Calculated properties

According to rev-vdW-DF2, SiH₂I₂* → SiHI₂* + H* on I-precovered, Si-terminated TaSi₂(101̄2) (6.5 I/nm²) (in-plane cell area 1.53 nm²) (remark: this method missed its lab check on clean surfaces' barriers; the surface itself rearranges; the layer rearranges into a higher form than its reference, and a lower one may exist; the barrier may be far too high, as the path may not begin at the reactant's lowest pose; the search may have missed a lower arrangement of the layer; a lower path, on which other bonds change too, may exist) has a reverse activation barrier from the separately adsorbed products of 1.49 eV.
At the optB88-vdW//rev-vdW-DF2 level, the SiH₂I₂* → SiH₂I* + I* step on IrSi(011) with Si termination, axes b < a < c, and 5.1 F per nm² preadsorbed (in-plane cell area 1.57 nm²) (remark: the same calculation in rev-vdW-DF2 missed its lab check on clean surfaces' barriers; a bond is so stretched that an adsorbate may be little more than its pieces; an adsorbed state may be short-lived) shows a reverse activation barrier from the separately adsorbed products of 2.30 eV.
According to r2SCAN+rVV10//rev-vdW-DF2, the reaction AlH(CH3)2* → Al(CH3)2* + H* on Al-terminated γ-TiAl(110) precovered with 8.8 Cl per nm² (1.37 nm² cell) (remark: the same calculation in rev-vdW-DF2 missed its lab check on clean surfaces' barriers; the surface itself rearranges; the layer rearranges into a lower form than its reference; an adsorbed state may be short-lived; the layer has a lower arrangement that the search missed; counts from the reactant's rearranged layer; the top may be too high, as its layer is in a higher form than the reactant's; the search may have missed a lower arrangement of the layer; may include a further rebuilding of the surface; the layer is metastable; the slab's lower magnetic state isn't used) has a reverse activation barrier from the separately adsorbed products of 0.73 eV.
At the RPBE//rev-vdW-DF2 level, the reaction Rh(CH₂CHCH₂)(CO)* → Rh(CO)* + CH₂CHCH₂* on Al/Rh-terminated RhAl(110) precovered with 4.9 AlCl per nm² (in-plane cell area 1.01 nm²) shows a reverse activation barrier from the separately adsorbed products of 0.98 eV and a transition-state destabilisation relative to the clean surface, both energies referenced to the gas (positive = less stable) of -0.56 eV.
At the RPBE//rev-vdW-DF2 level, the loss of one H atom from adsorbed CH₃CH₂I to the Ir(111) surface, leaving CH₃CHI* and H*, at a CO precoverage of 7.8 per nm² (in-plane cell area 1.03 nm²) (remark: the layer rearranges into a higher form than its reference, and a lower one may exist; an adsorbed state may be short-lived; the barrier may be too high, as the path starts above the reactants' lowest state) shows a reverse activation barrier from the separately adsorbed products of 0.87 eV.
At the RPBE//rev-vdW-DF2 level, the reaction HCN* → CH* + N* on Si-terminated tetragonal WSi2(112) precovered with 12.1 N per nm² (1.24 nm² cell) (remark: the surface itself rearranges; the layer rearranges into a higher form than its reference, and a lower one may exist; the layer has a lower arrangement that the search missed; the barrier may be too high, as the path starts above the reactants' lowest state; the saddle has no imaginary mode on a rigid slab; counts from the reactant's rearranged layer; the top may be too high, as its layer is in a higher form than the reactant's; may include a further rebuilding of the surface; a lower path, on which other bonds change too, may exist; the barrier may be too low, as DFT didn't follow the whole path) shows a reverse activation barrier from the separately adsorbed products of 2.05 eV.
According to r2SCAN+rVV10//rev-vdW-DF2, the elementary step SiH₃Cl* → SiH₂Cl* + H* over Ni/Si-terminated NiSi(111) with 7.8 Ni adatoms per nm² (in-plane cell area 1.16 nm²) (remark: the same calculation in rev-vdW-DF2 missed its lab check on clean surfaces' barriers; an adsorbed state may be short-lived; the saddle is mainly another motion than the bond's breaking) has a reverse activation barrier from the separately adsorbed products of 1.05 eV.
According to RPBE//rev-vdW-DF2, Si₃H₈* → SiH₃SiH₂* + SiH₃* on I-precovered, Si-terminated NbSi₂(101̄2) (5.2 I/nm²) (in-plane cell area 1.53 nm²) (remark: the layer rearranges into a higher form than its reference, and a lower one may exist; an adsorbed state may be short-lived; DFT didn't follow the whole path) has a reverse activation barrier from the separately adsorbed products of 2.08 eV.
According to RPBE//rev-vdW-DF2, the elementary step Si₂H₆(ads) → SiH₃SiH₂(ads) + H(ads) on PF₃-precovered (2.9 nm⁻²) δ-Ni₂Si(100) with Ni termination, indexed in the b < a < c setting (in-plane cell area 1.05 nm²) (remark: the layer rearranges into a higher form than its reference, and a lower one may exist) has a reverse activation barrier from the separately adsorbed products of 0.17 eV, a transition-state level on the energy profile, with the gas-phase reactant as zero of -1.43 eV and a transition-state destabilisation relative to the clean surface, both energies referenced to the gas (positive = less stable) of 0.59 eV.
At the rev-vdW-DF2 level, the loss of one H atom from adsorbed CH₃CH₂I to the Ru(0001) surface, leaving CH₃CHI* and H*, at a CO precoverage of 9.8 per nm² (in-plane cell area 1.02 nm²) (remark: this method missed its lab check on clean surfaces' barriers; an adsorbed state may be short-lived; further bonds break past the saddle) shows a reverse activation barrier from the separately adsorbed products of 0.41 eV.
According to RPBE//rev-vdW-DF2, the reaction SiH2Cl2* → SiHCl2* + H* on Si-terminated MnP-type RhSi(011) (axes b < a < c) precovered with 4.4 PF3 per nm² (1.58 nm² cell) has a reverse activation barrier from the separately adsorbed products of 0.20 eV and a transition-state level on the energy profile, with the gas-phase reactant as zero of 1.64 eV.
According to r2SCAN+rVV10//rev-vdW-DF2, the reaction SiH3CH3* → SiH2CH3* + H* on Si-terminated CoSi2(111) precovered with 5.4 Co per nm² (1.12 nm² cell) (remark: the same calculation in rev-vdW-DF2 missed its lab check on clean surfaces' barriers; may include the slab's own magnetism; the saddle has no imaginary mode on a rigid slab; the top lies below the separated reactants or products) has a reverse activation barrier from the separately adsorbed products of 1.07 eV.